Simulation summary

At the HSE06 level, Te at the Se position (TeSe) (site 1 of 2) in Y4AsSe3 in Cmmm, #65 (1 in 12) (remark: doubtful: it includes the strain energy of another functional's geometry) shows a substitution energy E_sub of 0.97 eV.

According to r2SCAN+SOC, Zn at the Ga position (ZnGa) in In3GaBi4 in P-43m, #215 (1 in 4) has a substitution energy E_sub of 0.02 eV.

According to PET-OMAD-S (machine-learned potential), Ge substituting for Sb in InSb in P3m1 (1 in 18) has a substitution energy E_sub of 0.68 eV.

According to PBEsol, Ni at the Co position (NiCo) in Y4CoCu3 in Pmm2, #25 (1 in 4) has a substitution energy E_sub of -0.58 eV.

At the r2SCAN level, Te at the P position (TeP) in BaIr8P4 in P-1, #2 (1 in 8) shows a substitution energy E_sub of 2.54 eV.

According to r2SCAN+SOC, Ta at the W position (TaW) in B2 WMo (1 in 16) has a substitution energy E_sub of -0.72 eV.

At the PET-OMat-S (machine-learned potential) level, Gd at the Pb position (GdPb) in rock salt lead selenide in Fm-3m, #225 (1 in 16) shows a substitution energy E_sub of -3.03 eV.

According to PBEsol, Br at the Te position (BrTe) in Cu2HgSnTe4 in I-42m, #121 (1 in 16) has a substitution energy E_sub of -0.08 eV.

According to PBEsol, Hf at the Zr position (HfZr) (6-fold site) in Zr10FeSb5 in C2, #5 (1 in 20) has a substitution energy E_sub of 0.28 eV.

According to r2SCAN, Pb at the Sn position (PbSn) (site 2 of 3) in La2Ni3IrSn4 in C222, #21 (1 in 12) has a substitution energy E_sub of 0.69 eV.

According to r2SCAN, Sb at the Te position (SbTe) (site 3 of 3) in Cd4ZnSe2Te3 in C2, #5 (1 in 9) has a substitution energy E_sub of 1.75 eV.

According to SevenNet-l3i5+D3(BJ) (machine-learned potential), Bi at the Sn position (BiSn) in strontium stannate in Cmcm, #63 (1 in 6) has a substitution energy E_sub of 2.34 eV.

At the r2SCAN+SOC level, Hf substituting for Ta (next to 4 Ga, 8 Ta and 3 Zr) in ZrTa3Ga2 in Fmm2 (1 in 18) (remark: doubtful: it includes the strain energy of another functional's geometry) shows a substitution energy E_sub of -0.47 eV.

According to r2SCAN, Re at the Ga position (ReGa) in chalcopyrite AGSe in I-42d, #122 (1 in 8) has a substitution energy E_sub of 3.56 eV.

At the r2SCAN level, Ag substituting for Ni (12-fold site) in Ni5InP in P4/mmm (1 in 20) shows a substitution energy E_sub of 0.85 eV.

According to HSE06, Al substituting for Nb in LaNbO4 in I41/a (1 in 8) (remark: doubtful: the run may have ended in a false, metastable or unconverged electronic or spin state) has a substitution energy E_sub of 6.26 eV.

At the r2SCAN+SOC level, Ta substituting for Y in YAuO in P4/nmm (1 in 8) shows a substitution energy E_sub of 3.10 eV.

At the r2SCAN level, C substituting for O (site 1 of 4) in Mg2SiO4 in Cmc21 (1 in 24) shows a substitution energy E_sub of 8.50 eV.

At the HSE06 level, Bi at the Sb position (BiSb) in Ga4P3Sb in Amm2, #38 (1 in 4) (remark: doubtful: it includes the strain energy of another functional's geometry) shows a substitution energy E_sub of 0.74 eV.

At the HSE06 level, Cu at the Ni position (CuNi) (3-fold site) in Ti4NbNi3Ge4 in Pm, #6 (1 in 6) shows a substitution energy E_sub of 0.59 eV.

At the BEEF-vdW level, Fe substituting for Pd in Pd3In in Pm-3m (1 in 24) (remark: doubtful: it includes the strain energy of another functional's geometry) shows a substitution energy E_sub of 0.45 eV.

According to LDA, Co at the As position (CoAs) (site 1 of 2) in monoclinic arsenic selenide in P21/c, #14 (1 in 16) (remark: doubtful: it includes the strain energy of another functional's geometry) has a substitution energy E_sub of 1.07 eV.

According to HSE06, N at the C position (NC) (site 1 of 2) in Hf4C3O in Cmmm, #65 (1 in 12) has a substitution energy E_sub of -1.23 eV.

At the PET-OMAD-S (machine-learned potential) level, Si at the Ga position (SiGa) in Nb10Ga6C in P-31m, #162 (1 in 12) shows a substitution energy E_sub of -0.92 eV.